We ran DFT (LDA) on AlAsSiS in P3m1, no. 156 and found that its calculated direct band gap is 1.772 eV. We ran DFT (r2SCAN) on silver aluminate in I4̄2d, no. 122 and found that its density ρ is 5.475 g/cm^3, its mean nearest-neighbour distance is 1.920 Å, its a-axis lattice constant is 4.981 Å, its c-axis length is 8.158 Å and its minimum distance from Ag to any other atom is 2.399 Å. We ran DFT (r2SCAN) on ReRh₂ intermetallic in Cmcm, no. 63 (+2% biaxial strain in the (010) plane) and found that its calculated VBM–CBM gap is 0.0 eV. We ran HSE12s on the calcium rhodium oxide CaRh₂O₆ in P3̄1m, no. 162 and found that its calculated VBM–CBM gap is 0.0 eV. When NiCoRh₄La₂B₂ in I4/mmm, no. 139 is calculated with SevenNet-l3i5 (machine-learned potential), the enthalpy of formation is -0.6 eV/atom. We ran DFT (LDA) on Sn3Zn3Te5Se in Cm (remark: doubtful: it includes the strain energy of another functional's geometry) and found that its enthalpy of formation is -0.2 eV/atom. We ran r²SCAN+SOC on Hf₄N₃O in Cmmm, no. 65 and found that its V/N is 12 Å³ per atom. We ran hybrid DFT (HSE06) on WIr₂ intermetallic in Cmcm, no. 63 (remark: doubtful: it includes the strain energy of another functional's geometry) and found that its enthalpy of formation is -0.3 eV/atom.